DFT results

ScCo2 (Fd-3m) by vdW-DF2 => site-resolved spin magnetic moment of Sc 0.25 μ_B, site-resolved spin magnetic moment of Co 1.10 μ_B
C15 ScNi2 by r2SCAN+D4 => site-resolved spin magnetic moment of Sc 0.00 μ_B, site-resolved spin magnetic moment of Ni 0.00 μ_B